Computed values

Formula	Case	Theory	Remark	Transition level above valence band of Si0.75Ge0.25 (-1/-2) [eV]
silicon vacancy near the interface between SiO2 and Si0.75Ge0.25(001) strained to the Si lattice	d_int = 0.9 Å (in Si0.75Ge0.25, from interface #1)	HISS	one site in one model; one charge is only metastable; the defect moves or rebonds away from this site; includes a wider rearrangement of the stack; its rebonding leaves an atom further out short of a bond; the same calculation in HSE06 missed its lab check	1.26